Formula	Space group	Case	Theory	Remark	Defect formation enthalpy ΔH$_{f}$ [eV]
CsO$_{8}$P$_{2}$Ta	C2/m, No. 12	neutral interstitial P ($\mathrm{P_{i}}$), 48 atoms per supercell, pure elements as reference	mBEEF	doubtful: it includes the strain energy of another functional's geometry	3.26
Sr4MgZn3	Pmm2	neutral Zn vacancy (7-fold site), 32-atom cell, from the pure elements	optPBE-vdW	doubtful: it includes the strain energy of another functional's geometry	0.80
BiRbSn	P6$_{3}$mc, No. 186	neutral O interstitial ($\mathrm{O_{i}}$), 24 atoms per supercell, pure elements as reference	DFT (PBEsol)	-	-2.44
Pd$_{5}$Sn$_{7}$	I4mm, No. 107	neutral Pd vacancy ($\mathrm{V_{Pd}}$) (5-fold site), 36-atom supercell, Sn-rich conditions	HSE06 hybrid DFT	doubtful: it includes the strain energy of another functional's geometry	0.38
Mg$_{2}$Rh$_{3}$W	P4/mmm, No. 123	neutral O interstitial ($\mathrm{O_{i}}$), 24 atoms per supercell, pure elements as reference	optPBE-vdW	doubtful: it includes the strain energy of another functional's geometry	-1.97
NbIr8	I4/mmm	neutral Nb-on-Ir antisite (next to 11 Ir and 1 Nb), 27-atom cell, Nb-rich	MS0	doubtful: it includes the strain energy of another functional's geometry	-1.61
Cd8S3Se5	P3m1	neutral S vacancy (site 3 of 3), 48-atom cell, from the pure elements	r2SCAN+SOC	doubtful: it includes the strain energy of another functional's geometry	3.22
AgBPd$_{2}$	R3m, No. 160	neutral Ag vacancy ($\mathrm{V_{Ag}}$), 28 atoms per supercell, pure elements as reference	BEEF-vdW	doubtful: it includes the strain energy of another functional's geometry	0.96
Al$_{2}$Ir$_{3}$Ta	P4/mmm, No. 123	neutral Ta vacancy ($\mathrm{V_{Ta}}$), 24 atoms per supercell, pure elements as reference	r2SCAN meta-GGA	-	3.69
Si13C	Imm2	neutral Si vacancy (site 1 of 7), 28-atom cell, C-rich	r2SCAN meta-GGA	-	2.48
CaPdRhY	F$\bar{4}$3m, No. 216	neutral Pd-on-Ca antisite defect ($\mathrm{Pd_{Ca}}$), 32 atoms per supercell, pure elements as reference	vdW-DF2	doubtful: it includes the strain energy of another functional's geometry	0.50
ClI$_{2}$Ti	Cmcm, No. 63	neutral I vacancy ($\mathrm{V_{I}}$), 32 atoms per supercell, pure elements as reference	MACE-MPA-0+D3(BJ) (machine-learned potential)	-	2.38
GeHf$_{2}$Sb	P6$_{3}$/mmc, No. 194	neutral Ge-on-Hf antisite defect ($\mathrm{Ge_{Hf}}$), 32 atoms per supercell, pure elements as reference	PET-OMat-S (machine-learned potential)	-	2.68
CaPtPdAl2	P4/nmm	neutral Ca vacancy, 40-atom cell, from the pure elements	DFT (PBEsol)	-	3.23
AsIn$_{3}$PSb	P$\bar{4}$m2, No. 115	neutral P vacancy ($\mathrm{V_{P}}$) (site 1 of 2), 24 atoms per supercell, pure elements as reference	DFT (PBEsol)	-	1.68
ordered PdGa$_{0.25}$Al$_{0.75}$	R3, No. 146	neutral Ga-on-Pd antisite defect ($\mathrm{Ga_{Pd}}$) (13-fold site), 32 atoms per supercell, pure elements as reference	MACE-MPA-0 (machine-learned potential)	-	1.75
Pd$_{3}$Ti	I4/mmm, No. 139	neutral Ti vacancy ($\mathrm{V_{Ti}}$), 32-atom supercell, Pd-rich conditions	r2SCAN meta-GGA	-	1.26
Y6Rh5Ga	C2/m	neutral Ga-on-Rh antisite (site 3 of 3), 24-atom cell, from the pure elements	SevenNet-0 (machine-learned potential)	-	0.32
AsCsNa$_{2}$	Pmmn, No. 59	neutral Cs vacancy ($\mathrm{V_{Cs}}$), 32 atoms per supercell, pure elements as reference	r2SCAN meta-GGA	-	1.72
Zr2Cu2GeSiSb2	P-4m2	neutral Zr-on-Ge antisite, 32-atom cell, from the pure elements	DFT (PBEsol)	-	2.00
AgCa$_{5}$	C2/m, No. 12	neutral interstitial Ag ($\mathrm{Ag_{i}}$), 36-atom supercell, Ag-rich conditions	DFT (PBEsol)	-	-0.32
Ba3Ti4O9	R-3m	neutral Ti vacancy (site 2 of 2), 32-atom cell, from the pure elements	r2SCAN meta-GGA	-	1.72
ZrBi	P213	neutral Zr interstitial, 32-atom cell, Zr-rich	r2SCAN+D3(BJ)-ATM+SOC	doubtful: it includes the strain energy of another functional's geometry	4.09
Ba2SrB2O6	C2/m	neutral B vacancy, 33-atom cell, from the pure elements	AM05	doubtful: it includes the strain energy of another functional's geometry	10.56